Calculated properties

Mg3Ru (space group Pmmn), 99Ru Mössbauer effect; r2SCAN; δ(Ru) relative to metallic Ru -0.44 mm/s; e²qQ for Ru -0.34 mm/s; principal EFG component Vzz at the Ru site -4.33 ×10²¹ V/m²; asymmetry parameter of the electric field gradient at Ru 0.32